{"compound": "Sc4FeAl3", "space_group": "P4/mmm", "method": "PBEsol", "volume per atom [A^3/atom]": 18}
{"compound": "GaAlPAs", "space_group": "Pmm2", "system": "at a pressure of 3 GPa", "method": "PBEsol", "εs": 12}